Calculated properties

| Crystal | Space group | Theory | Result |
|---|---|---|---|
| Nb3Mo3Al2 | R32, #155 | r2SCAN meta-GGA | ρph(300 K) along the best-conducting direction (r2SCAN) 117.78 μΩ-cm; ρ_max/ρ_min over crystal directions in r2SCAN 1.01; phonon contribution to the resistivity at 77 K (Ziman formula, r2SCAN meta-GGA) 17.08 μΩ-cm; phonon-limited (1/ρ)(dρ/dT) at T = 300 K from r2SCAN 0.366 % per K; τ_Drude (300 K, r2SCAN) 4.5 fs; ħω_p (r²SCAN) 3.03 eV |
| Ho3Ni6Al2 | Im-3m, #229 | r2SCAN meta-GGA | ρph(300 K) along the best-conducting direction (r2SCAN) 60.60 μΩ-cm |
| LaPt8As2 | C2/m, #12 | r2SCAN meta-GGA | ρph(300 K) along the best-conducting direction (r2SCAN) 30.59 μΩ-cm |
| ZrSi2-type LuGe2 | - | r2SCAN meta-GGA | ρph(300 K) along the best-conducting direction (r2SCAN) 16.56 μΩ-cm; ρ_max/ρ_min over crystal directions in r2SCAN 2.81; phonon contribution to the resistivity at 77 K (Ziman formula, r2SCAN meta-GGA) 4.29 μΩ-cm; phonon-limited (1/ρ)(dρ/dT) at T = 300 K from r2SCAN 0.351 % per K; τ_Drude (300 K, r2SCAN) 6.2 fs; ħω_p (r²SCAN) 5.77 eV |
| Zr4TaN4 | I4/m | r2SCAN meta-GGA | ρph(300 K) along the best-conducting direction (r2SCAN) 33.92 μΩ-cm; ρ_max/ρ_min over crystal directions in r2SCAN 1.89; phonon contribution to the resistivity at 77 K (Ziman formula, r2SCAN meta-GGA) 3.88 μΩ-cm; phonon-limited (1/ρ)(dρ/dT) at T = 300 K from r2SCAN 0.438 % per K; τ_Drude (300 K, r2SCAN) 9.8 fs; ħω_p (r²SCAN) 3.53 eV |
| Y2Pd2Al | Immm | r2SCAN meta-GGA | ρph(300 K) along the best-conducting direction (r2SCAN) 17.08 μΩ-cm; ρ_max/ρ_min over crystal directions in r2SCAN 3.64; phonon contribution to the resistivity at 77 K (Ziman formula, r2SCAN meta-GGA) 5.14 μΩ-cm; phonon-limited (1/ρ)(dρ/dT) at T = 300 K 0.353 % per K; τ_Drude (300 K, r2SCAN) 9.9 fs; ħω_p (r²SCAN) 4.18 eV |
| Er3CSe2 | P-3m1 | r2SCAN meta-GGA | ρph(300 K) along the best-conducting direction (r2SCAN) 27.77 μΩ-cm; ρ_max/ρ_min over crystal directions in r2SCAN 1.05; phonon contribution to the resistivity at 77 K (Ziman formula, r2SCAN meta-GGA) 4.88 μΩ-cm; phonon-limited (1/ρ)(dρ/dT) at T = 300 K from r2SCAN 0.368 % per K; Drude relaxation time at 300 K 9.5 fs; ħω_p (r²SCAN) 4.28 eV |
| SrRh4Si3 | P4/mmm | r2SCAN meta-GGA | ρph(300 K) along the best-conducting direction (r2SCAN) 16.01 μΩ-cm |
| ZrNb2AlC2 | P63/mmc, #194 | r2SCAN meta-GGA | ρph(300 K) along the best-conducting direction (r2SCAN) 13.88 μΩ-cm |
| Sr5In3 | I4/mcm, #140 | r2SCAN meta-GGA | ρph(300 K) along the best-conducting direction (r2SCAN) 85.63 μΩ-cm |
| YZr2N3 | I4/mmm | r2SCAN meta-GGA | ρph(300 K) along the best-conducting direction (r2SCAN) 21.05 μΩ-cm |
| NiSbSe | P213 | r2SCAN meta-GGA | ρph(300 K) along the best-conducting direction (r2SCAN) 31.30 μΩ-cm; ρ_max/ρ_min over crystal directions in r2SCAN 1.00; phonon contribution to the resistivity at 77 K (Ziman formula, r2SCAN meta-GGA) 4.90 μΩ-cm; phonon-limited (1/ρ)(dρ/dT) at T = 300 K from r2SCAN 0.361 % per K; τ_Drude (300 K, r2SCAN) 18.0 fs; ħω_p (r²SCAN) 2.94 eV |